Relaxed structures from a DFT study of Co substituting for Ru at the Σ7 (321)[-111] symmetric tilt grain boundary in CsCl-type RuAl

They can include metastable forms and reference structures, such as a clean host or a free molecule. Learned potentials proposed many of the starting structures, and made any amorphous part.

A slab (Al90CoRu89, net moment 9.3 μB), relaxed in r2SCAN with the first 24 atoms held:
180
Lattice="8.6113 -6.4441 0 6.889 6.4441 0 0 0 36.19" pbc="T T F"
Al 6.046 -1.102 15.931
Al 11.212 -1.102 15.931
Al 7.768 5.342 15.931
Ru 3.434 -1.059 16.024
Ru 8.601 -1.059 16.024
Ru 13.768 -1.059 16.024
Ru 1.659 0.991 17.229
Ru 6.826 0.991 17.229
Ru 11.992 0.991 17.229
Al 7.652 -5.491 17.29
Al 4.207 0.953 17.29
Al 9.374 0.953 17.29
Ru 6.867 -3.093 17.421
Ru 12.033 -3.093 17.421
Ru 8.589 3.351 17.421
Al 4.282 -3.061 17.555
Al 9.449 -3.061 17.555
Al 6.005 3.383 17.555
Ru 3.332 -0.911 18.633
Ru 8.499 -0.911 18.633
Ru 13.665 -0.911 18.633
Al 5.945 -0.894 18.704
Al 11.111 -0.894 18.704
Al 7.667 5.55 18.704
Al 7.629 -5.663 6.506
Al 4.185 0.781 6.506
Al 9.352 0.781 6.506
Ru 1.623 0.767 6.578
Ru 6.79 0.767 6.578
Ru 11.956 0.767 6.578
Ru 5.244 -1.434 7.225
Ru 10.411 -1.434 7.225
Ru 6.967 5.01 7.225
Al 2.675 -1.514 7.281
Al 7.842 -1.514 7.281
Al 13.009 -1.514 7.281
Ru 8.777 -3.81 7.876
Ru 5.332 2.634 7.876
Ru 10.499 2.634 7.876
Al 6.172 -3.741 7.994
Al 11.339 -3.741 7.994
Al 7.894 2.703 7.994
Ru 3.467 0.366 8.843
Ru 8.634 0.366 8.843
Ru 13.801 0.366 8.843
Al 0.882 0.33 8.906
Al 6.049 0.33 8.906
Al 11.216 0.329 8.906
Ru 6.951 -1.951 9.628
Ru 12.117 -1.951 9.628
Al 4.359 -1.943 9.615
Al 9.525 -1.943 9.615
Al 6.081 4.501 9.615
Ru 8.673 4.493 9.628
Al 7.85 -4.228 10.344
Al 4.406 2.216 10.344
Al 9.573 2.216 10.344
Ru 10.42 -4.227 10.375
Ru 6.975 2.216 10.375
Ru 12.142 2.217 10.375
Al 2.617 -0.106 11.22
Ru 5.198 -0.101 11.215
Al 7.784 -0.106 11.22
Ru 10.365 -0.101 11.215
Al 12.951 -0.106 11.22
Ru 6.92 6.343 11.215
Ru 3.466 -2.401 12.016
Al 6.037 -2.399 12.049
Ru 8.633 -2.401 12.016
Al 11.203 -2.399 12.049
Ru 5.188 4.043 12.016
Al 7.759 4.045 12.049
Al 9.551 -4.682 12.733
Al 6.107 1.762 12.733
Al 11.274 1.762 12.733
Ru 6.96 -4.679 12.75
Ru 3.516 1.765 12.75
Ru 8.683 1.765 12.75
Ru 1.737 -0.558 13.602
Al 4.332 -0.571 13.589
Ru 6.904 -0.558 13.602
Al 9.499 -0.571 13.589
Ru 12.071 -0.558 13.602
Al 14.665 -0.571 13.589
Al 7.701 -2.862 14.444
Al 4.256 3.582 14.444
Al 9.423 3.582 14.444
Ru 5.108 -2.896 14.514
Ru 10.275 -2.897 14.514
Ru 6.83 3.548 14.514
Al 2.777 1.297 15.032
Al 7.944 1.297 15.031
Al 13.111 1.297 15.032
Ru 8.77 -5.15 15.141
Ru 5.325 1.294 15.142
Ru 10.492 1.294 15.141
Ru 8.639 -4.949 19.434
Ru 5.195 1.495 19.433
Ru 10.361 1.497 19.433
Al 2.627 1.492 19.508
Al 7.793 1.492 19.51
Al 12.961 1.494 19.509
Ru 10.235 -2.69 20.147
Ru 6.789 3.755 20.149
Ru 5.068 -2.689 20.151
Al 7.638 -2.706 20.17
Al 4.194 3.737 20.171
Al 9.359 3.737 20.17
Ru 1.688 -0.379 21.029
Al 4.283 -0.359 21.03
Ru 6.855 -0.379 21.03
Al 9.45 -0.358 21.029
Ru 12.022 -0.378 21.026
Al 14.616 -0.359 21.03
Ru 6.865 -4.508 21.834
Al 9.451 -4.519 21.842
Ru 3.42 1.933 21.831
Al 6.006 1.923 21.843
Ru 8.588 1.935 21.832
Al 11.173 1.923 21.842
Ru 3.393 -2.217 22.575
Al 5.968 -2.221 22.583
Ru 8.56 -2.215 22.573
Al 11.133 -2.222 22.57
Ru 5.118 4.226 22.573
Al 7.688 4.221 22.575
Ru 8.58 -6.357 23.431
Al 2.556 0.084 23.419
Ru 5.135 0.084 23.434
Al 7.723 0.082 23.421
Ru 10.302 0.084 23.43
Al 12.888 0.082 23.415
Ru 10.308 -4.06 24.218
Al 7.728 -4.049 24.213
Al 4.284 2.393 24.207
Ru 6.862 2.381 24.218
Al 9.45 2.39 24.212
Ru 12.029 2.378 24.221
Al 4.25 -1.77 24.974
Ru 6.839 -1.76 24.987
Al 9.42 -1.762 24.976
Ru 11.989 -1.763 24.975
Al 5.969 4.678 24.97
Ru 8.553 4.681 24.974
Ru 3.435 0.547 25.814
Ru 8.608 0.534 25.819
Al 11.187 0.536 25.841
Ru 13.759 0.543 25.81
Al 0.86 0.552 25.843
Al 6.032 0.552 25.845
Al 6.015 -3.604 26.606
Ru 8.612 -3.591 26.587
Al 11.171 -3.592 26.599
Ru 5.143 2.84 26.59
Al 7.73 2.838 26.602
Ru 10.318 2.823 26.594
Al 2.516 -1.327 27.289
Al 7.715 -1.326 27.316
Co 10.285 -1.304 27.321
Al 12.833 -1.329 27.28
Ru 5.108 -1.295 27.351
Ru 6.82 5.149 27.352
Al 7.799 -5.401 28.183
Al 4.362 1.036 28.197
Al 9.521 1 28.184
Ru 1.798 0.984 28.315
Ru 6.967 0.981 28.31
Ru 12.108 0.954 28.289
Al 4.34 -3.185 28.925
Al 9.489 -3.134 28.903
Al 6.048 3.264 28.931
Ru 6.896 -3.107 28.974
Ru 12.043 -3.084 28.955
Ru 8.622 3.348 28.978
Ru 3.286 -0.904 29.616
Ru 8.484 -0.886 29.618
Al 10.995 -0.886 29.619
Ru 13.613 -0.897 29.603
Al 5.871 -0.885 29.677
Al 7.566 5.569 29.681

A slab (Al90CoRu89, net moment 10.2 μB), relaxed in r2SCAN with the first 24 atoms held:
180
Lattice="8.6113 -6.4441 0 6.889 6.4441 0 0 0 36.19" pbc="T T F"
Al 6.046 -1.102 15.931
Al 11.212 -1.102 15.931
Al 7.768 5.342 15.931
Ru 3.434 -1.059 16.024
Ru 8.601 -1.059 16.024
Ru 13.768 -1.059 16.024
Ru 1.659 0.991 17.229
Ru 6.826 0.991 17.229
Ru 11.992 0.991 17.229
Al 7.652 -5.491 17.29
Al 4.207 0.953 17.29
Al 9.374 0.953 17.29
Ru 6.867 -3.093 17.421
Ru 12.033 -3.093 17.421
Ru 8.589 3.351 17.421
Al 4.282 -3.061 17.555
Al 9.449 -3.061 17.555
Al 6.005 3.383 17.555
Ru 3.332 -0.911 18.633
Ru 8.499 -0.911 18.633
Ru 13.665 -0.911 18.633
Al 5.945 -0.894 18.704
Al 11.111 -0.894 18.704
Al 7.667 5.55 18.704
Al 7.63 -5.664 6.505
Al 4.186 0.78 6.505
Al 9.353 0.78 6.505
Ru 1.624 0.766 6.578
Ru 6.791 0.766 6.578
Ru 11.957 0.766 6.578
Ru 5.246 -1.435 7.225
Ru 10.413 -1.435 7.225
Ru 6.968 5.009 7.225
Al 2.677 -1.515 7.281
Al 7.844 -1.515 7.281
Al 13.011 -1.515 7.281
Ru 8.779 -3.811 7.876
Ru 5.334 2.633 7.876
Ru 10.501 2.633 7.876
Al 6.173 -3.742 7.994
Al 11.34 -3.742 7.994
Al 7.895 2.702 7.994
Ru 3.469 0.365 8.843
Ru 8.636 0.365 8.843
Ru 13.802 0.365 8.843
Al 0.884 0.329 8.906
Al 6.051 0.329 8.906
Al 11.217 0.329 8.906
Ru 6.952 -1.952 9.628
Ru 12.119 -1.952 9.628
Al 4.36 -1.944 9.615
Al 9.527 -1.944 9.615
Al 6.082 4.5 9.615
Ru 8.675 4.492 9.628
Al 7.852 -4.229 10.345
Al 4.408 2.215 10.344
Al 9.574 2.215 10.344
Ru 10.421 -4.228 10.375
Ru 6.977 2.216 10.375
Ru 12.143 2.216 10.375
Al 2.619 -0.107 11.221
Ru 5.199 -0.102 11.215
Al 7.786 -0.107 11.221
Ru 10.366 -0.102 11.215
Al 12.952 -0.107 11.221
Ru 6.922 6.342 11.215
Ru 3.467 -2.402 12.016
Al 6.038 -2.4 12.049
Ru 8.634 -2.402 12.016
Al 11.205 -2.399 12.049
Ru 5.189 4.042 12.016
Al 7.76 4.045 12.049
Al 9.553 -4.683 12.733
Al 6.108 1.761 12.733
Al 11.275 1.761 12.733
Ru 6.962 -4.68 12.751
Ru 3.517 1.764 12.75
Ru 8.684 1.764 12.75
Ru 1.738 -0.558 13.602
Al 4.333 -0.572 13.589
Ru 6.905 -0.559 13.602
Al 9.499 -0.572 13.589
Ru 12.072 -0.558 13.602
Al 14.666 -0.572 13.589
Al 7.702 -2.863 14.445
Al 4.258 3.581 14.444
Al 9.424 3.582 14.444
Ru 5.109 -2.897 14.515
Ru 10.276 -2.897 14.514
Ru 6.832 3.547 14.515
Al 2.778 1.297 15.032
Al 7.944 1.297 15.032
Al 13.111 1.297 15.032
Ru 8.771 -5.151 15.142
Ru 5.326 1.293 15.141
Ru 10.492 1.294 15.141
Ru 8.638 -4.949 19.432
Ru 5.194 1.496 19.434
Ru 10.359 1.497 19.434
Al 2.627 1.493 19.511
Al 7.793 1.492 19.509
Al 12.959 1.493 19.508
Ru 10.235 -2.687 20.149
Ru 6.79 3.755 20.149
Ru 5.066 -2.688 20.15
Al 7.637 -2.707 20.17
Al 4.193 3.738 20.172
Al 9.359 3.738 20.171
Ru 1.688 -0.379 21.029
Al 4.282 -0.357 21.029
Ru 6.854 -0.379 21.028
Al 9.449 -0.355 21.029
Ru 12.02 -0.378 21.026
Al 14.615 -0.36 21.03
Ru 6.862 -4.51 21.832
Al 9.448 -4.52 21.834
Ru 3.42 1.935 21.836
Al 6.007 1.924 21.844
Ru 8.585 1.936 21.833
Al 11.17 1.923 21.842
Ru 3.396 -2.215 22.573
Al 5.968 -2.221 22.576
Ru 8.563 -2.212 22.572
Al 11.136 -2.219 22.579
Ru 5.119 4.224 22.575
Al 7.689 4.222 22.578
Ru 8.58 -6.357 23.433
Al 2.557 0.079 23.419
Ru 5.137 0.087 23.432
Al 7.723 0.085 23.417
Ru 10.3 0.084 23.432
Al 12.885 0.076 23.415
Ru 10.304 -4.07 24.205
Al 7.732 -4.036 24.203
Al 4.288 2.394 24.225
Ru 6.863 2.379 24.224
Al 9.449 2.391 24.209
Ru 12.029 2.38 24.218
Al 4.251 -1.765 24.971
Ru 6.833 -1.757 24.976
Al 9.419 -1.773 24.982
Ru 11.997 -1.77 24.984
Al 5.971 4.677 24.974
Ru 8.556 4.678 24.975
Al 0.87 0.546 25.85
Ru 3.438 0.546 25.812
Ru 8.596 0.545 25.81
Al 11.191 0.548 25.841
Al 6.025 0.559 25.849
Ru 13.779 0.566 25.791
Al 6.008 -3.603 26.605
Ru 8.592 -3.622 26.6
Al 11.153 -3.624 26.568
Ru 5.133 2.849 26.649
Al 7.732 2.832 26.613
Ru 10.315 2.84 26.586
Al 12.886 -1.245 27.244
Al 2.527 -1.317 27.295
Ru 5.117 -1.299 27.349
Al 7.698 -1.339 27.296
Ru 10.298 -1.324 27.386
Ru 6.839 5.139 27.354
Al 7.772 -5.438 28.219
Al 4.36 1.003 28.198
Al 9.524 1.033 28.187
Ru 1.8 1.004 28.331
Ru 6.969 0.956 28.32
Ru 12.108 0.989 28.3
Al 4.333 -3.168 28.928
Al 9.454 -3.175 28.941
Co 12.074 -3.066 28.9
Ru 6.89 -3.1 28.989
Al 6.105 3.237 28.961
Ru 8.641 3.353 28.987
Ru 13.543 -1.04 29.608
Ru 3.267 -0.895 29.633
Ru 8.434 -0.881 29.626
Al 5.823 -0.881 29.698
Al 10.987 -0.815 29.724
Al 7.547 5.564 29.687
